DFT results

Q: What does HSE06 give for Hg2Be2AuAlTe6 in C2?
A: The calculated bandgap is 1.5 eV.

Q: What does HSE06 give for KBa2Ge3SbSe in C2/m?
A: The calculated bandgap is 1.2 eV.

Task: estimate the r2SCAN+rVV10 result for Ba4Bi2O in I4mm.
Answer: calculated bandgap 0.9 eV

Q: What does HSE06 give for Mg8Hg3NbTe12 in P1?
A: The calculated bandgap is 0.8 eV.

Task: estimate the HSE06 result for CaMg15O16 in Cmmm.
Answer: calculated bandgap 6.4 eV

Task: estimate the r2SCAN result for ThMgCu in P-62m.
Answer: calculated bandgap 0.0 eV

Task: estimate the HSE06 result for Cs2Rb6K6Si4Te3F24 in R-3m.
Answer: calculated bandgap 3.0 eV

Task: estimate the r2SCAN result for Yb2AlTaO6 in P2_1/c.
Answer: calculated bandgap 0.6 eV